formula & space group & system & method & remark & result \\
\hline
Ti2Mo2CN & Imm2 & (010) facet, slab thickness = 8.4 Å & DFT (PBEsol) & - & electronic DOS in a window of about ±0.2 eV centered on the Fermi energy 0.831 states/eV per atom \\
Mg8LaSb6 & R-3 & (10-11) surface, 13.3 Å film & DFT (LDA) & - & electronic DOS in a window of about ±0.2 eV centered on the Fermi energy 0.382 states/eV per atom \\
Pd3Cu & - & film, in (0001) orientation,, t ≈ 9 Å, outermost Cu atoms replaced with Au & DFT (PBEsol) & - & electronic DOS in a window of about ±0.2 eV centered on the Fermi energy 1.272 states/eV per atom \\
VPt & P4/mmm & (110) facet, slab thickness = 17.0 Å & r2SCAN+SOC & - & electronic DOS in a window of about ±0.2 eV centered on the Fermi energy 0.825 states/eV per atom \\
Ti2AlC & R3m & (11-20) facet, slab thickness = 9.1 Å & HISS & - & electronic DOS in a window of about ±0.2 eV centered on the Fermi energy 0.434 states/eV per atom \\
chrome carbide (Cr3C2) & Cmcm & - & OFR2 & - & electronic DOS in a window of about ±0.2 eV centered on the Fermi energy 0.725 states/eV per atom \\
PtNi5 & P4/mmm & (110) facet, slab thickness = 5.5 Å & DFT (r2SCAN) & - & electronic DOS in a window of about ±0.2 eV centered on the Fermi energy 1.355 states/eV per atom; spin polarization ratio near the Fermi energy -71.55 %; maximum spin magnetic moment on a single atom 0.954 μB \\
TiMoGe4 & F222 & (110) surface, 6.4 Å film & hybrid DFT (HSE06) & doubtful & electronic DOS in a window of about ±0.2 eV centered on the Fermi energy 0.339 states/eV per atom \\